{"compound": "Nd2AuZnSi2", "space_group": "P-6m2, no. 187", "system": "at 2 GPa", "method": "LDA (VWN)", "near-Fermi-level density of states (DOS, window half-width ≈ 0.2 eV) [states/eV per atom]": 4.117, "spin polarization near the Fermi level [%]": 94.10, "highest spin magnetic moment among all atomic sites [Bohr magnetons]": 3.286}
{"compound": "Hg7SeTe6", "space_group": "R3m, no. 160", "method": "mBEEF", "calculated band gap [eV]": 0.00}
{"compound": "Ta4WN5", "space_group": "P-6m2, no. 187", "method": "SevenNet-l3i5 (machine-learned potential)", "remark": "without LO-TO splitting", "highest optical phonon frequency at Γ [cm-1]": 656}
{"compound": "sodium iodate", "space_group": "R3c, no. 161", "method": "r2SCAN meta-GGA", "average high-frequency dielectric constant": 3.358, "zero-frequency electronic refractive index (directional average)": 1.833, "birefringence Δn (ne − no)": -0.089, "expt.": "NaIO3 (orthorhombic, Pnma): refractive index 1.58 (at 589 nm, least principal value)"}